DFT results

1. GaBP2 (P-4m2, no. 115): GLLB-SC harmonic average of the effective mass of holes over crystal directions 0.257 mₑ
2. Ca3MgCu2 (P4/mmm), +1% biaxial strain in the (100) plane: PET-OMat-S (machine-learned potential) (remark: without LO-TO splitting) highest phonon wavenumber at q = 0 (without LO–TO splitting) 191 cm-1
3. InAl3P2Sb2 (R3m): r2SCAN formation energy from the elements -0.38 eV atom⁻¹
4. Lu-Zr-Ti-Co compound LuZrTi4Co6 (I4/mmm, no. 139): rMS-RPBEl (remark: doubtful: it includes the strain energy of another functional's geometry) formation energy from the elements -0.42 eV atom⁻¹